Relaxed structures from a DFT study of an O vacancy near the interface of SiO2 on Si3N4 (model 2)

They can include metastable forms and reference structures, such as a clean host or a free molecule. Learned potentials proposed many of the starting structures, and made any amorphous part.

A periodic cell (H17N81O71Si94, charge -1, net moment 1 μB), relaxed in r2SCAN:
263
Lattice="11.3 0 0 0 11.3 0 -0.2279 0.9257 25.4412" pbc="T T T"
Si 1.505 0.647 0.133
O 9.853 2.126 0.093
O 3.1 3.375 0.11
O 10.468 9.254 0.111
H 6.318 5.007 0.364
N 7.244 5.159 0.748
H 2.412 9.155 0.663
N 2.087 5.817 0.847
O 10.67 6.54 0.812
Si 8.702 1.276 0.895
H 7.638 8.987 0.904
O 2.901 0.924 0.962
H 2.597 6.643 1.144
N 0.32 0.144 1.237
N 6.983 8.278 1.19
Si 0.216 9.691 1.286
N 7.338 2.337 1.352
Si 3.089 2.466 1.462
N 1.821 9.083 1.483
N 9.591 4.218 1.556
Si 7.316 6.615 1.641
Si 7.888 3.941 1.793
H 5.664 0.425 1.919
N 1.57 3.003 2.205
Si 1.73 4.82 2.204
Si 10.191 5.739 2.164
Si 6.008 1.776 2.403
N 9.209 0.827 2.504
N 4.489 2.728 2.473
N 5.849 6.658 2.487
Si 5.878 8.346 2.512
N 8.736 6.51 2.736
Si 10.8 0.183 2.769
N 10.799 9.758 2.828
N 4.319 8.905 2.903
N 0.37 5.56 3.036
Si 2.677 9.297 2.989
H 5.363 6.026 3.092
H 10.133 9.122 3.237
H 2.565 0.358 3.275
N 7.502 4.256 3.488
N 2.765 4.892 3.567
N 2.81 10.843 3.806
Si 1.104 2.452 3.879
Si 3.8 3.527 3.925
Si 8.459 1.224 4.012
N 6.793 1.739 3.976
N 0.28 0.939 4.103
N 6.483 8.929 4.072
Si 8.183 5.673 4.163
N 1.966 8.249 4.16
H 1.001 8.54 4.306
Si 1.221 5.082 4.488
N 2.664 2.415 4.583
Si 4.822 8.793 4.579
Si 6.721 3.341 4.728
N 0.347 3.637 4.889
N 9.192 2.442 5.047
N 5.06 3.773 5.058
N 9.585 5.47 5.195
N 7.031 6.43 5.194
N 4.271 7.203 5.167
N 8.857 11.261 5.198
Si 7.332 8.133 5.312
Si 3.354 11.144 5.432
Si 2.61 7.402 5.487
N 9.015 8.245 5.529
Si 10.081 3.844 5.612
Si 0.429 0.276 5.782
N 1.773 5.901 5.816
N 4.261 9.784 5.822
N 11.219 9.908 5.925
Si 9.476 9.844 5.976
Si 5.557 6.705 6.133
N 4.29 1.116 6.172
Si 2.853 2.034 6.232
N 1.986 0.505 6.332
Si 9.225 1.272 6.297
N 7.369 3.808 6.273
Si 9.593 6.79 6.389
N 6.263 8.233 6.684
Si 4.869 3.865 6.821
N 10.784 1.173 6.924
N 2.108 8.03 7.041
Si 0.571 8.819 7.133
N 3.197 3.476 7.154
N 11.047 7.226 7.165
Si 5.332 9.579 7.198
N 5.48 5.467 7.298
Si 1.307 6.466 7.349
N 10.176 3.819 7.405
Si 7.228 5.179 7.38
N 6.157 11.058 7.44
N 8.212 1.444 7.641
N 8.834 10.043 7.555
Si 5.044 1.058 7.692
Si 7.311 2.853 7.746
N 8.602 6.182 7.654
N 5.639 2.646 7.813
Si 10.845 2.394 8.143
Si 7.699 11.165 8.12
H 9.151 9.383 8.257
N 1.125 2.693 8.646
Si 2.39 3.806 8.624
Si 9.303 4.841 8.585
N 0.259 9.549 8.609
H 0.012 10.529 8.589
N 1.91 5.511 8.691
N 4.613 9.356 8.688
N 7.73 4.145 8.758
H 4.194 8.444 8.935
N 4.264 0.769 9.232
H 7.653 11.039 9.54
N 10.352 1.965 9.832
Si 4.51 10.499 9.926
N 10.169 5.24 9.997
N 3.236 3.404 10.127
Si 2.342 6.407 10.108
N 3.807 7.317 10.108
Si 0.135 8.837 10.153
Si 0.714 2.205 10.266
H 4.682 6.885 10.377
H 7.198 8.504 10.356
Si 3.567 1.736 10.473
N 1.443 7.812 10.465
N 9.862 8.142 10.494
N 1.933 1.143 10.74
N 3.111 10.072 10.944
Si 9.726 6.547 10.995
N 5.788 10.644 11.104
N 7.817 1.592 11.236
Si 2.965 8.4 11.192
Si 8.357 8.712 11.223
N 0.272 10.185 11.162
N 0.735 3.566 11.291
N 8.665 10.394 11.335
Si 9.47 2.034 11.384
O 8.115 6.388 11.378
H 7.207 2.369 11.482
Si 2.345 3.966 11.549
Si 1.746 10.981 11.549
Si 10.688 4.515 11.553
N 2.507 5.602 11.619
Si 7.299 11.34 11.7
N 4.402 1.504 12.007
Si 10.178 10.687 11.983
N 9.45 3.55 12.199
N 10.477 1.04 12.387
N 10.718 6.061 12.356
Si 5.096 11.297 12.532
N 3.302 7.87 12.777
O 2.724 3.301 12.95
N 8.218 8.311 12.926
O 6.903 3.876 13.05
Si 3.352 6.182 13.016
Si 7.687 6.641 13.002
O 4.815 5.486 13.078
N 1.583 11.271 13.284
N 6.625 11.365 13.334
Si 4.086 2.534 13.408
H 3.652 8.539 13.446
O 4.076 10.478 13.468
Si 8.442 3.947 13.559
N 10.291 10.211 13.635
Si -0.034 11.627 13.803
Si 5.544 4.252 13.974
N 8.697 5.599 14.004
Si 10.269 6.313 14.057
Si 9.146 9.091 14.179
Si 2.943 11.324 14.29
O 2.595 5.761 14.377
O 3.606 1.481 14.571
O 10.019 7.805 14.695
O 8.777 2.9 14.775
Si 6.893 11.007 14.998
O 0.078 5.679 15.06
O 8.125 9.92 15.175
O 0.099 0.935 15.272
O 5.863 4.534 15.457
Si 1.606 5.547 15.605
O 5.59 10.315 15.703
O 2.866 10.585 15.721
O 7.103 1.116 15.808
Si 8.239 2.225 16.156
O 1.691 4.043 16.208
Si 4.219 10.143 16.532
O 2.055 6.636 16.731
Si 10.92 0.852 16.825
O 9.368 1.262 16.86
O 3.967 8.589 16.883
O 7.868 3.421 17.195
O 2.944 1.994 17.315
Si 1.692 3.002 17.432
O 8.967 5.94 17.392
O 0.009 10.679 17.438
O 10.634 8.056 17.528
O 0.383 2.064 17.557
Si 2.897 7.655 17.665
Si 7.85 4.859 17.944
O 4.299 11.061 17.864
O 6.389 5.558 18.125
Si 0.202 9.253 18.222
Si 10.057 6.739 18.296
O 1.756 8.684 18.323
Si 3.71 1.137 18.44
O 3.9 6.784 18.649
O 1.76 3.826 18.819
O 0.043 5.841 18.755
O 4.893 2.076 19.022
Si 5.213 5.951 19.172
O 8.459 4.598 19.442
O 2.684 0.801 19.675
Si 0.801 4.763 19.71
O 9.36 7.289 19.669
O 10.814 9.47 19.707
O 4.631 4.586 19.845
O 8.736 2.122 20.099
Si 4.9 3.075 20.294
Si 9.286 3.65 20.432
O 10.897 3.856 20.354
O 5.951 6.761 20.392
Si 9.838 8.511 20.61
O 1.851 5.445 20.748
O 6.393 11.765 20.773
Si 7.438 1.698 20.976
O 6.38 2.955 20.974
Si 2.909 1.144 21.243
O 8.499 9.18 21.249
O 3.7 2.584 21.308
O 10.751 7.956 21.836
O 3.94 11.343 21.872
O 1.492 1.11 22.042
O 8.867 3.99 21.954
Si 5.879 6.506 21.994
Si 2.635 6.034 22.057
Si 5.532 11.326 22.115
O 4.256 6.25 22.231
O 2.081 7.55 22.162
O 8.123 1.32 22.412
O 6.077 9.861 22.395
Si 7.494 9.105 22.537
O 1.084 9.924 22.546
O 6.607 5.2 22.589
O 6.851 7.62 22.728
Si 0.786 8.351 22.654
Si 0.766 11.398 23.103
Si 7.891 4.428 23.165
O 2.115 5.043 23.229
O 5.842 0.94 23.448
O 10.456 11.544 23.368
O 8.363 9.812 23.747
Si 7.308 1.572 23.792
O 7.215 3.168 23.949
O 8.869 5.18 24.215
O 0.562 7.987 24.2
Si 9.331 10.953 24.434
O 1.024 2.823 24.552
Si 1.549 4.37 24.573
O 1.487 11.606 24.555
N 0.139 5.257 25.06
N 8.225 12.198 25.111
Si 9.853 4.658 25.419
Si 0.418 6.939 25.391

A periodic cell (H17N81O71Si94, charge -1, net moment 1 μB), relaxed in r2SCAN:
263
Lattice="11.3 0 0 0 11.3 0 -0.2279 0.9257 25.4412" pbc="T T T"
Si 1.51 0.661 0.131
O 9.859 2.141 0.085
O 3.108 3.386 0.113
O 10.487 9.257 0.093
H 6.311 5.016 0.365
N 7.24 5.17 0.741
H 2.417 9.16 0.661
O 10.673 6.549 0.808
Si 8.708 1.291 0.889
N 2.095 5.823 0.86
H 7.634 8.999 0.924
O 2.902 0.934 0.963
N 0.318 0.153 1.226
H 2.606 6.646 1.165
N 6.973 8.289 1.196
N 7.337 2.346 1.339
Si 0.221 9.699 1.278
Si 3.087 2.476 1.464
N 1.822 9.092 1.478
N 9.589 4.229 1.55
Si 7.308 6.624 1.639
Si 7.884 3.95 1.786
H 5.658 0.438 1.899
N 1.563 3.008 2.2
Si 1.726 4.823 2.209
Si 10.185 5.749 2.161
Si 6.003 1.785 2.393
N 9.207 0.839 2.494
N 4.484 2.736 2.473
N 5.837 6.661 2.48
Si 5.863 8.35 2.517
N 8.727 6.514 2.732
Si 10.796 0.191 2.76
N 10.791 9.767 2.812
N 4.303 8.902 2.906
N 0.362 5.564 3.033
Si 2.667 9.308 2.989
H 5.354 6.025 3.084
H 10.138 9.124 3.23
H 2.614 0.375 3.264
N 7.491 4.258 3.48
N 2.755 4.892 3.574
N 2.806 10.851 3.804
Si 1.093 2.455 3.877
Si 3.789 3.528 3.928
Si 8.449 1.23 4
N 6.784 1.744 3.963
N 0.267 0.944 4.096
N 6.462 8.933 4.077
Si 8.168 5.676 4.16
N 1.947 8.272 4.162
H 0.989 8.582 4.321
Si 1.204 5.085 4.487
N 2.652 2.413 4.577
Si 4.802 8.793 4.588
Si 6.71 3.342 4.726
N 0.333 3.639 4.888
N 9.175 2.441 5.044
N 5.048 3.771 5.058
N 9.565 5.467 5.194
N 7.007 6.428 5.184
N 4.244 7.205 5.173
N 8.834 11.261 5.176
Si 7.307 8.129 5.313
Si 3.337 11.14 5.438
Si 2.583 7.424 5.491
N 8.991 8.237 5.511
Si 10.063 3.841 5.615
Si 0.407 0.275 5.774
N 1.743 5.923 5.803
N 4.238 9.778 5.838
Si 9.448 9.841 5.948
N 11.191 9.909 5.903
Si 5.535 6.698 6.13
N 4.272 1.114 6.17
Si 2.834 2.032 6.229
N 1.964 0.504 6.327
Si 9.196 1.264 6.289
N 7.355 3.804 6.273
Si 9.56 6.788 6.384
N 6.241 8.224 6.685
Si 4.848 3.861 6.822
N 10.755 1.161 6.916
N 2.061 8.047 7.042
N 3.173 3.477 7.144
Si 0.52 8.831 7.135
N 11.006 7.235 7.157
Si 5.309 9.564 7.217
N 5.46 5.461 7.295
Si 1.259 6.477 7.329
N 10.152 3.809 7.408
Si 7.205 5.17 7.388
N 8.789 10.028 7.519
N 6.128 11.047 7.46
N 8.185 1.431 7.635
Si 5.021 1.054 7.694
Si 7.29 2.846 7.745
N 8.577 6.176 7.656
N 5.619 2.642 7.81
Si 10.813 2.377 8.142
Si 7.678 11.151 8.121
H 9.093 9.352 8.211
H 11.154 10.547 8.54
N 1.098 2.674 8.628
Si 2.345 3.808 8.604
Si 9.283 4.835 8.591
N 1.823 5.497 8.649
N 0.134 9.577 8.59
N 4.613 9.325 8.718
N 7.71 4.136 8.76
H 4.192 8.414 8.962
N 4.237 0.767 9.222
H 7.687 10.985 9.54
N 10.332 1.925 9.829
Si 4.486 10.499 9.933
N 10.143 5.224 10.013
N 3.193 3.432 10.11
Si 2.184 6.404 10.072
N 3.695 7.255 10.112
Si 0.034 8.868 10.136
Si 0.698 2.171 10.245
N 1.355 7.858 10.346
H 4.528 6.783 10.447
Si 3.553 1.758 10.459
N 9.789 8.126 10.547
H 7.101 8.409 10.529
N 1.928 1.134 10.722
N 3.077 10.072 10.923
Si 9.713 6.522 11.034
Si 2.857 8.408 11.119
N 5.764 10.659 11.107
N 7.816 1.568 11.199
N 0.239 10.195 11.167
N 0.692 3.483 11.306
Si 8.29 8.641 11.345
Si 9.461 2.013 11.394
H 7.189 2.348 11.398
N 8.614 10.324 11.417
Si 2.287 3.979 11.525
O 8.132 6.307 11.509
Si 10.689 4.489 11.561
N 2.131 5.627 11.585
Si 1.727 10.988 11.551
Si 7.281 11.332 11.696
N 4.406 1.54 11.974
Si 10.144 10.651 12.017
N 9.453 3.525 12.23
N 10.411 1 12.429
O 4.472 5.417 12.401
N 10.736 6.047 12.358
Si 5.09 11.344 12.533
N 3.053 7.899 12.733
O 2.723 3.342 12.923
Si 3.158 6.205 12.856
Si 5.762 4.461 12.982
N 8.198 8.209 13.054
Si 7.814 6.509 13.155
Si 4.168 2.682 13.324
N 1.589 11.326 13.293
N 6.626 11.384 13.331
H 3.441 8.54 13.409
O 4.066 10.523 13.464
O 6.377 5.985 13.569
O 7.073 3.552 13.655
Si 8.648 3.842 13.738
N 10.325 10.149 13.65
Si -0.041 11.597 13.819
N 8.878 5.513 14.127
Si 10.392 6.299 14.073
Si 9.182 9.044 14.229
Si 2.98 11.445 14.271
O 2.8 5.759 14.376
O 3.703 1.594 14.507
O 10.098 7.778 14.739
O 9.2 2.848 14.933
O 0.26 5.701 15.02
Si 6.957 11.042 14.978
O 8.164 9.927 15.189
O 0.064 0.866 15.306
Si 1.768 5.564 15.58
O 5.643 10.412 15.719
O 2.921 10.735 15.729
O 7.277 1.146 15.767
Si 8.424 2.199 16.207
O 1.846 4.07 16.205
Si 4.26 10.221 16.514
O 2.173 6.657 16.716
O 4.002 8.656 16.833
Si 11.001 0.839 16.882
O 9.452 1.253 17.063
O 7.879 3.468 17.108
O 3.065 2.033 17.315
Si 1.8 3.023 17.419
O 9.045 5.951 17.405
O 0.501 2.079 17.52
O 0.125 10.688 17.51
Si 2.988 7.693 17.647
O 10.715 8.071 17.552
Si 7.94 4.86 17.945
O 4.348 11.066 17.897
O 6.45 5.54 18.066
Si 10.137 6.75 18.307
Si 0.292 9.252 18.266
O 1.842 8.675 18.355
Si 3.776 1.152 18.455
O 4.019 6.821 18.605
O 1.835 3.836 18.817
O 0.116 5.841 18.751
O 4.967 2.077 19.042
Si 5.297 5.957 19.152
O 8.517 4.572 19.434
O 2.721 0.845 19.672
Si 0.869 4.763 19.708
O 9.43 7.279 19.682
O 10.893 9.453 19.746
O 4.704 4.594 19.813
O 8.795 2.118 20.108
Si 4.961 3.088 20.303
O 10.96 3.857 20.35
Si 9.351 3.641 20.444
O 6.043 6.748 20.372
Si 9.893 8.503 20.631
O 1.911 5.454 20.746
O 6.444 11.771 20.764
Si 7.489 1.7 20.978
O 6.439 2.965 20.981
Si 2.949 1.171 21.243
O 8.543 9.177 21.24
O 3.75 2.609 21.311
O 3.981 11.359 21.849
O 10.783 7.951 21.872
O 1.533 1.125 22.041
O 8.92 4.001 21.955
Si 5.93 6.511 21.979
Si 2.677 6.049 22.062
Si 5.571 11.33 22.098
O 4.302 6.268 22.198
O 2.118 7.562 22.172
O 8.165 1.323 22.414
O 6.108 9.858 22.364
Si 7.53 9.112 22.524
O 1.116 9.936 22.544
O 6.644 5.201 22.571
O 6.892 7.625 22.717
Si 0.825 8.363 22.673
Si 0.796 11.412 23.099
Si 7.925 4.433 23.158
O 2.152 5.061 23.234
O 5.876 0.939 23.433
O 10.484 11.556 23.357
O 8.385 9.829 23.731
Si 7.337 1.577 23.787
O 7.241 3.174 23.933
O 8.886 5.197 24.21
O 0.609 8.011 24.221
Si 9.355 10.967 24.424
O 1.035 2.839 24.545
Si 1.563 4.386 24.572
O 1.508 11.623 24.553
N 0.151 5.274 25.052
N 8.247 12.206 25.105
Si 9.865 4.673 25.418
Si 0.433 6.954 25.401

A periodic cell (H17N81O71Si94, charge -2), relaxed in r2SCAN:
263
Lattice="11.3 0 0 0 11.3 0 -0.2279 0.9257 25.4412" pbc="T T T"
Si 1.509 0.651 0.127
O 9.844 2.13 0.082
O 3.098 3.373 0.115
O 10.47 9.259 0.112
H 6.307 5.015 0.4
H 2.426 9.187 0.669
N 7.245 5.165 0.756
N 2.091 5.816 0.844
O 10.674 6.543 0.81
O 2.908 0.926 0.938
Si 8.7 1.286 0.903
H 7.667 8.989 0.935
H 2.589 6.648 1.147
N 0.321 0.15 1.23
N 6.996 8.285 1.194
Si 0.226 9.696 1.287
N 7.339 2.345 1.356
Si 3.095 2.457 1.472
N 9.595 4.224 1.547
N 1.833 9.094 1.486
Si 7.322 6.621 1.654
Si 7.893 3.947 1.803
H 5.678 0.429 1.931
N 1.577 3.005 2.207
Si 1.741 4.821 2.209
Si 10.2 5.741 2.166
Si 6.012 1.781 2.419
N 9.215 0.84 2.506
N 4.495 2.732 2.478
N 5.845 6.67 2.481
Si 5.892 8.361 2.522
N 8.747 6.513 2.738
Si 10.802 0.194 2.766
N 10.806 9.77 2.825
N 4.339 8.93 2.923
N 0.379 5.562 3.033
Si 2.694 9.298 3.001
H 5.375 6.05 3.112
H 10.17 9.127 3.267
H 2.14 0.23 3.533
N 7.522 4.26 3.496
N 2.777 4.898 3.566
N 2.825 10.847 3.808
Si 1.119 2.468 3.887
Si 3.814 3.535 3.939
Si 8.469 1.23 4.023
N 6.806 1.75 3.984
N 0.309 0.941 4.092
N 1.983 8.2 4.129
N 6.51 8.936 4.073
Si 8.206 5.678 4.176
H 1.012 8.47 4.274
Si 1.23 5.087 4.496
N 2.672 2.437 4.597
Si 4.852 8.792 4.599
Si 6.741 3.352 4.747
N 0.349 3.645 4.884
N 9.21 2.441 5.05
N 5.079 3.785 5.064
N 9.608 5.479 5.199
N 7.05 6.44 5.182
N 4.299 7.197 5.167
N 8.877 11.262 5.193
Si 7.358 8.136 5.315
Si 3.381 11.146 5.437
Si 2.634 7.389 5.479
N 9.04 8.246 5.53
Si 10.089 3.848 5.628
Si 0.443 0.278 5.794
N 1.794 5.894 5.824
N 4.288 9.789 5.826
N 11.241 9.91 5.904
Si 9.498 9.847 5.979
Si 5.587 6.703 6.139
N 4.309 1.123 6.172
Si 2.874 2.042 6.247
N 2.006 0.508 6.319
Si 9.243 1.27 6.304
N 7.404 3.82 6.284
Si 9.62 6.795 6.404
N 6.284 8.236 6.678
Si 4.888 3.869 6.838
N 10.803 1.179 6.922
N 2.139 8.036 7.02
Si 0.604 8.823 7.117
N 3.221 3.481 7.163
N 11.081 7.233 7.162
Si 5.354 9.578 7.214
N 5.514 5.469 7.304
N 10.192 3.82 7.407
Si 7.259 5.179 7.42
Si 1.347 6.47 7.368
N 6.18 11.06 7.42
N 8.232 1.444 7.642
N 8.86 10.053 7.554
Si 5.064 1.058 7.7
N 8.633 6.185 7.669
N 5.672 2.647 7.806
Si 7.341 2.857 7.76
Si 7.712 11.165 8.121
Si 10.864 2.4 8.157
H 9.232 9.441 8.272
N 1.142 2.705 8.63
Si 2.414 3.81 8.646
Si 9.35 4.849 8.616
N 0.293 9.569 8.578
H 0.124 10.565 8.577
N 1.961 5.523 8.697
N 4.651 9.341 8.703
N 7.772 4.144 8.776
H 4.296 8.409 8.995
N 4.286 0.767 9.222
H 7.658 11.036 9.536
N 10.378 1.98 9.833
Si 4.525 10.5 9.935
N 10.265 5.235 10.001
N 3.241 3.4 10.124
Si 2.385 6.397 10.144
Si 0.189 8.857 10.127
N 3.863 7.302 10.174
H 7.256 8.486 10.244
Si 0.754 2.229 10.272
N 1.48 7.817 10.421
Si 3.597 1.742 10.492
N 9.945 8.149 10.482
H 4.686 6.841 10.553
N 1.951 1.135 10.706
N 3.124 10.074 10.93
Si 9.866 6.558 10.997
N 0.295 10.206 11.124
N 5.797 10.629 11.107
N 7.825 1.563 11.222
Si 2.975 8.409 11.203
Si 8.383 8.659 11.163
N 0.791 3.565 11.308
O 8.249 6.436 11.261
N 8.669 10.356 11.29
Si 9.473 2.022 11.378
H 7.2 2.326 11.483
Si 1.765 10.993 11.538
Si 2.438 3.962 11.616
Si 10.736 4.487 11.588
N 2.476 5.619 11.665
Si 7.308 11.304 11.692
Si 10.179 10.659 11.937
N 4.392 1.487 12.007
N 9.454 3.541 12.187
N 10.454 1.009 12.377
N 10.738 6.024 12.422
Si 5.095 11.325 12.528
O 6.169 6.248 12.74
Si 5.372 4.648 12.774
Si 7.686 6.61 12.837
N 3.157 7.942 12.818
N 8.175 8.282 12.872
O 2.668 3.224 13.007
O 6.873 3.805 13.15
Si 3.041 6.276 13.18
N 1.57 11.249 13.271
N 6.641 11.342 13.325
H 3.591 8.605 13.443
Si 4.179 2.635 13.467
Si 8.402 3.938 13.528
O 4.088 10.491 13.476
N 10.282 10.154 13.583
Si -0.05 11.577 13.771
O 4.253 5.502 13.871
N 8.6 5.608 13.945
Si 10.172 6.273 14.112
Si 9.108 9.059 14.121
O 1.842 6.084 14.253
Si 2.938 11.351 14.27
O 3.546 1.49 14.594
O 9.961 7.788 14.699
O 8.807 2.917 14.77
Si 6.887 10.984 14.975
O 8.117 9.895 15.151
O 0.014 0.879 15.252
O 11.017 5.574 15.345
Si 1.325 5.586 15.656
O 5.591 10.298 15.721
O 2.841 10.553 15.691
O 7.132 1.088 15.804
Si 8.238 2.227 16.117
O 1.663 4.078 16.17
Si 4.189 10.132 16.497
Si 10.896 0.857 16.809
O 1.961 6.616 16.773
O 9.366 1.349 16.923
O 3.922 8.579 16.893
O 7.735 3.474 17.081
O 2.981 2.064 17.32
Si 1.692 3.025 17.382
O 8.884 5.969 17.424
O 0.423 2.042 17.515
O 10.577 8.07 17.545
O -0.044 10.69 17.461
Si 2.834 7.652 17.654
O 4.258 11.056 17.839
Si 7.798 4.851 17.933
O 6.306 5.523 18.061
Si 0.158 9.265 18.229
Si 10 6.754 18.303
O 1.708 8.689 18.334
Si 3.7 1.137 18.417
O 3.846 6.767 18.642
O 1.719 3.849 18.78
O -0.023 5.843 18.76
O 4.9 2.044 19.033
Si 5.159 5.936 19.15
O 8.389 4.542 19.419
O 2.671 0.803 19.659
Si 0.757 4.758 19.686
O 9.318 7.29 19.693
O 10.779 9.472 19.724
O 4.605 4.563 19.83
O 8.704 2.092 20.104
Si 4.882 3.055 20.292
O 10.854 3.837 20.322
Si 9.248 3.625 20.418
O 5.939 6.728 20.357
Si 9.804 8.518 20.623
O 1.801 5.424 20.745
O 6.368 11.744 20.795
Si 7.41 1.679 20.988
O 6.355 2.939 20.987
Si 2.884 1.137 21.227
O 3.675 2.577 21.302
O 8.467 9.199 21.257
O 8.838 3.989 21.937
O 10.711 7.966 21.856
O 3.913 11.343 21.878
O 1.466 1.103 22.024
Si 2.605 6.024 22.038
Si 5.858 6.496 21.965
O 2.047 7.54 22.136
Si 5.501 11.327 22.139
O 4.231 6.25 22.19
O 8.101 1.312 22.423
O 6.047 9.865 22.442
Si 7.469 9.11 22.549
O 1.071 9.92 22.541
O 6.586 5.2 22.582
O 6.824 7.618 22.694
Si 0.764 8.349 22.651
Si 0.75 11.396 23.097
Si 7.874 4.429 23.159
O 2.118 5.041 23.228
O 10.439 11.537 23.363
O 5.817 0.952 23.462
Si 7.291 1.574 23.805
O 8.349 9.805 23.758
O 7.2 3.172 23.947
O 8.863 5.179 24.199
O 0.568 7.985 24.2
Si 9.32 10.951 24.442
O 1.02 2.826 24.542
O 1.478 11.61 24.543
Si 1.551 4.37 24.577
N 0.136 5.259 25.049
N 8.216 12.201 25.116
Si 9.849 4.663 25.411
Si 0.422 6.938 25.393
